Calculated properties

Crystal & Space group & Method & Formation energy [eV/atom] \\
\hline
thallium copper zirconium selenide (TlCuZrSe$_{3}$) & Cmcm, orthorhombic & DFT-r2SCAN & -1.0 \\